DFT results

DFT (r2SCAN) gives the (110) surface of Al2 Au1 Ti3 [P4/mmm] (6.0 Å slab) a near-Fermi-level density of states (DOS, window half-width ≈ 0.2 eV) of 1.084 states/eV per atom. HISS predicts that a neutral As monovacancy (V_As) (next to 1 B and 3 Ga) in As2 B1 Ga1 [P3m1] (36-atom simulation cell) has a calculated maximum gap around the Fermi energy of 0.348 eV, a calculated occupied-unoccupied gap of 0.348 eV and a highest spin moment of any atom of 0.419 μ_B. evGW@r²SCAN predicts that a P atom occupying an O lattice site (P_O) (site 4 of 8) in ordered Hf₀.₇₅Ti₀.₂₅O₂ [Pm] (on 1 of 32 sublattice sites) has a calculated occupied-unoccupied gap of 1.599 eV. BEEF-vdW gives Na3CrSiCO7 [P21/m] an effective mass of electrons of 3.47 mₑ. DFT (PBEsol) predicts that Cu3 F2 O2 [P2₁/c] (remark: doubtful: two programs disagree under PBEsol) has a near-Fermi-level density of states (DOS, window half-width ≈ 0.4 eV) of 0.471 states/eV per atom. DFT (r2SCAN) predicts that ordered Ga₀.₂₅Al₀.₇₅As₀.₅Sb₀.₂₅P₀.₂₅ [Pm] has a transverse wave speed cT in a polycrystalline solid of 3.307 km/s and a Debye temperature derived from elastic moduli of 380.6 K. v2-sregTM gives the (101̄0) surface of Al6 Fe1 Ge2 [P6̄2m] (17.5 Å slab) a workfunction of 4.01 eV. AM05 predicts that P substituting for S (next to 3 Bi) in ScBiS3 [P21/m] (1 in 24) has a calculated occupied-unoccupied gap of 0.202 eV. DFT (r2SCAN) predicts that C2 Hf4 Se1 Sn1 [P6̄m2] has a near-Fermi-level density of states (DOS, window half-width ≈ 0.2 eV) of 0.300 states/eV per atom. MACE-MPA-0 (machine-learned potential) predicts that a Mg atom occupying a W lattice site (Mg_W) in Rh3 W1 [P6₃/mmc] (on 1 of 6 sublattice sites) has an energy of substitution of -0.13 eV. MACE-MPA-0 (machine-learned potential) predicts that the (110) surface of C1 Ge2 [I4₁/amd] (14.7 Å slab) has a surface energy σ of 1.33 J m-2. CAM-B3LYP gives Li1 Na1 O2 Zn1 [P3m1] a calculated maximum gap around the Fermi energy of 6.618 eV and a calculated occupied-unoccupied gap of 6.618 eV. PET-OMat-S (machine-learned potential) predicts that Cu2 Sc3 Zn1 [P4/mmm] has an arithmetic mean of the Voigt and Reuss shear moduli of 39.49 GPa, a VRH-averaged elastic modulus E of 101.6 GPa, a stiffness matrix element C11 of 117.2 GPa, a stiffness matrix element C12 of 61.63 GPa, a stiffness matrix element C13 of 62.07 GPa and a stiffness matrix element C33 of 109.6 GPa. hybrid DFT (HSE06) predicts that the (100) surface of Ru1 Zr4 [I4/m] (11.7 Å slab) has a workfunction of 3.60 eV. hybrid DFT (HSE06) predicts that the (100) surface of Ca2 Mg5 Y1 [I4/mmm] (13.3 Å slab) (remark: doubtful: it includes the strain energy of another functional's geometry) has a surface energy σ of 0.70 J m-2. N12 predicts that the (100) surface of Ni1 Pt2 [I4/mmm] (5.4 Å slab) has a workfunction of 5.02 eV.